{"formula": "the reaction Rh(acac)(cod)* → Rh(acac)* + cod* on Rh(211) precovered with 5.6 Al per nm²", "case": "1.78 nm² cell, acac: acetylacetonate, cod: 1,5-cyclooctadiene", "xc": "harmonic transition-state theory on rev-vdW-DF2", "remark": "this method missed its lab check on clean surfaces' barriers; it may split as it lands; may be too fast, as any rise to the separated fragments isn't counted", "log10 k_fwd (s⁻¹) at 200 °C": 4.1, "log10 k_fwd (s⁻¹) at 300 °C": 5.8, "log10 k_fwd (s⁻¹) at 400 °C": 7.0}
{"formula": "3C-SiC", "sg": "F-43m", "case": "Sn on C's site, charge +3, 3 unpaired electrons, no free-carrier scattering, 1e20 defects/cm³", "xc": "PBEsol (partly with r²SCAN force constants) + T-matrix and Boltzmann transport", "remark": "the same calculation in r2SCAN missed its lab check on dopants that give free carriers; the defect's scattering is probably a little low; leaves out scattering by the defect's spin or reorientation; may not be converged in the phonon mesh; from a small supercell, whose images affect the defect strongly", "κ_lat(200 K) [W/(m·K)]": 201, "κ_lat(400 K) [W/(m·K)]": 135, "κ_lat(600 K) [W/(m·K)]": 103}
{"formula": "short-circuited VN(001)/wurtzite Al0.67Sc0.33N(0001)/VN(001) capacitor", "case": "8 cation planes thick, ordered alloy with zigzag chains of the rarer cation, rock-salt VN strained to fit the film, abrupt single-domain model", "xc": "r²SCAN+rVV10", "remark": "not checked against measurements", "lower principal misfit strain in the electrode fitted to the film (+ tensile, − compressive) [%]": -2.7, "upper principal value of the electrode's lattice-mismatch strain when fitted to the film (positive if stretched) [%]": 1.6}
{"formula": "Sc in place of one Si atom 0.5 Å below the Si-terminated tetragonal MoSi2(112) surface", "case": "Sc relaxes off the site", "xc": "rev-vdW-DF2", "height of Sc relative to the top atomic plane of the clean surface [Å]": 0.59, "off-site displacement of Sc [Å]": 1.72, "nearest Sc–Si separation [Å]": 2.57, "nearest Sc–Mo separation [Å]": 2.90, "q_Bader(Sc) [e]": 1.32, "maximum displacement of the host atoms [Å]": 1.17}
{"formula": "CH3CH2OH* dissociation to CH2CH2OH* + H* on F/Ru(0001) with 11.8 F atoms/nm²", "case": "1.02 nm² cell", "xc": "optB88-vdW//rev-vdW-DF2", "remark": "not checked against measurements", "reaction energy with each species adsorbed separately [eV]": 1.60}
{"formula": "the gas-phase ligand exchange InHCl2 + BH3 → InH2Cl + BH2Cl", "xc": "r²SCAN-D4//ωB97X-D3(BJ)", "remark": "not checked against measurements", "reaction enthalpy ΔH_r (298 K) [kJ/mol]": 5.7}
{"formula": "(101) surface of α-cristobalite SiO2 with 4.9 Q³ silanols per nm²", "case": "reaction O-H* + SnMe(NMe2)3 → O-Sn(NMe2)3* + CH4 (first ligand exchange), 1.63 nm² cell", "xc": "HSE06-D3(BJ)//r²SCAN+rVV10", "remark": "not checked against measurements", "E_ads before reaction (negative = bound) [eV]": -1.41, "net energy change from isolated reactants to isolated products [eV]": -1.68, "reaction energy from isolated reactants to adsorbed products (before desorption) [eV]": -1.84, "ΔE for desorption of the volatile product [eV]": 0.16}
{"formula": "(100) facet of HfF4", "case": "ligand transfer F* + HBr → Br* + HF, which hands Br to a top Hf atom (originally bonded to 6 F), 1.52 nm² cell", "xc": "RPBE//r²SCAN+rVV10", "remark": "not checked against measurements", "reactant adsorption energy before reaction (negative means binding) [eV]": 0.21, "energy of reaction between the separated reactants and the separated products [eV]": 0.41, "reaction energy from the separated reactants to the adsorbed products, before desorption [eV]": 0.45, "desorption energy of the gaseous reaction product [eV]": -0.04}